Crystal & Space group & System & Functional & Remark & Result \\
\hline
β-Si₃N₄ & - & interstitial Ti, charge +2, spin 1, about S6 symmetry, nucleus: Ti with 6 N at 2.39 Å, part of the defect and with the most spin & HSE06 & not checked against measurements & ⁴⁷Ti quadrupolar coupling constant 49.1 MHz; nuclear quadrupole coupling asymmetry η 0.00 \\
silanol-terminated SiO₂ (α-cristobalite, (101) face) with 4.9 single ≡Si–OH sites per nm² & - & Hf atom (in C10H26HfN3; bonded to 3 N, and to 2 O of the surface) of the adsorbed product of the step O-Hf(NEt2)3* → O-Hf(NHEt)(NEt2)2* + CH2=CH2 (earlier: Hf(NEt2)4 binds at O-H and loses NEt2 as HNEt2), adsorbed at an areal density of 0.61/nm² & PBEsol ΔSCF on r2SCAN+rVV10 geometries & its lab check passed, but had no case like this; its calibration, in a metal, may not carry over; the product may have lower forms; less sure for a transition metal in a compound & hafnium 4f7/2 ionisation energy referred to the adsorbate-free surface's vacuum level after calibration against a single measured line 20.61 eV \\
clean Al(111) & - & surface Al atom (bonded to 6 Al, and to Cl of the adsorbate; 0.3 Å above the adsorbate-free surface's top heavy atom) beside the adsorbed product of the step MoCl5 → MoCl4* + Cl*, adsorbed at an areal density of 0.91/nm² & PBEsol ΔSCF on r2SCAN+rVV10 geometries & its lab check passed, but had no case like this; the product may have lower forms & Al 2p3/2 binding energy (referenced to the Fermi level, calibrated to one measured line) 73.00 eV; Al 2p3/2 CLS relative to the substrate component 0.36 eV \\
IrAl intermetallic & Pm3̄m, no. 221 & one H atom captured by the Ir monovacancy, H neighboring 1 Ir and 4 Al, vacancy creation included, reference states: H₂(g) for added H, elemental iridium for removed Ir & RPBE on rescaled r2SCAN geometries & not checked against measurements; the real crystal is probably full of vacancies, unlike this ideal one & solution energy E_sol excluding zero-point energy 1.40 eV; energy of dissolution (r2SCAN ZPVE included) 1.48 eV \\
CH₃CH₂C* dissociation to CH₃CHC* + H* at the (101̄5) surface of ruthenium & - & - & RPBE//rev-vdW-DF2 & not checked against measurements & Δ_rE for separately adsorbed species -0.24 eV \\
Si-doped antipolar o-HfO₂ (Pbca) with Si on 6.25% of cation sites and 3.12% of O sites vacant without charge compensation & - & fully relaxed, single Hf₃₀Si₂O₆₂ SQS & HSE06 on r2SCAN+rVV10 geometries & not checked against measurements & calculated bandgap (counting any defect levels) 2.3 eV \\
gas-phase reaction Sc(MeCp)3 + H2O → Sc(MeCp)2(OH) + MeCpH & - & - & transition-state theory on ωB97M(2)//PBE0-D3(BJ) & not checked against measurements; the reactants first form a complex; the barrier from the reactants' complex may be much higher & log10(k_obs/s⁻¹) under pseudo-first-order conditions, 100 Pa co-reactant, 200 °C 3.9; log10(k_obs/s⁻¹) under pseudo-first-order conditions, 100 Pa co-reactant, 300 °C 3.6; log10(k_obs/s⁻¹) under pseudo-first-order conditions, 100 Pa co-reactant, 400 °C 3.5 \\
near-interface Si dangling bond with three Si back-bonds at Si₂N₂O/Si(001) & - & 1.0 Å into the Si from interface 2, total charge 0, reaction: Si-H + HF → Si-F + H2 & RPBE & one path at one site in one model; the bonds that change differ from those named; not checked against measurements & forward barrier height 1.44 eV; reverse barrier 1.96 eV; reaction energy ΔE_r (E_FS − E_IS) -0.53 eV \\